Within r2SCAN+U, Fe2Na3O6 [C2, no. 5] is found to have a mean Bader basin volume (Na) of 7.9 Å³, a mean Bader basin volume (Fe) of 6.8 Å³ and a mean Bader basin volume (O) of 14.6 Å³.

Within r2SCAN+rVV10, Y3Ag4ScS8 [R-3m] is found to have an electrons per atom (filled shells, Ag 4d) of 9.9, a band centre from the valence band top (filled shells, Ag 4d) of -2.92 eV, an electrons per atom (filled shells, Y 4d) of 1.8, an electrons per atom (filled shells, Sc 3d) of 1.5, an electrons per atom (filled shells, S 3p) of 4.9 and a band centre from the valence band top (filled shells, S 3p) of -2.74 eV.

Within r2SCAN+rVV10 shifted to the HSE06 gap, C12H12Ho2N2O16 [P-1] is found to have a refractive index at long wavelengths of 1.67, an electronic permittivity of 2.78, a refractive index at 589 nm of 1.69, a birefringence at long wavelengths of 0.141, a birefringence at 589 nm of 0.150 and a Abbe number of 47.

AlGa2 [Cmmm, no. 65] was studied in DFT-r2SCAN, where its absorption of a small sphere in water (400 to 700 nm) equals 1.5 μm²/μm³ and its absorption of a small sphere in water (700 to 1350 nm) equals 0.49 μm²/μm³.